Task: estimate the r2SCAN meta-GGA result for orthorhombic CaGe2S4 (space group Pnma).
Answer: mean atomic volume 24 Å³/atom

Q: What does r²SCAN+rVV10 give for Na2PbBiBr8 (space group P2/m)?
A: The mean atomic volume is 32 Å³/atom.

Q: What does r2SCAN meta-GGA give for tetragonal As4Ni3RhSr2 (space group P-4m2)?
A: The mean atomic volume is 18 Å³/atom.

Q: What does r²SCAN+rVV10 give for SnAs3Te6 (space group P21/m)?
A: The mean atomic volume is 31 Å³/atom.

Task: estimate the r²SCAN+rVV10 result for monoclinic Br6In5K (space group C2/m).
Answer: mean atomic volume 35 Å³/atom

Q: What does r2SCAN meta-GGA give for tetragonal Fe4Ni8Y (space group I4/mmm)?
A: The mean atomic volume is 12 Å³/atom.

Q: What does r2SCAN meta-GGA give for MgTaNbO6 (space group P21212)?
A: The mean atomic volume is 11 Å³/atom.

Q: What does r2SCAN meta-GGA give for tetragonal CaCo4Ga8 (space group I4/mmm)?
A: The mean atomic volume is 14 Å³/atom.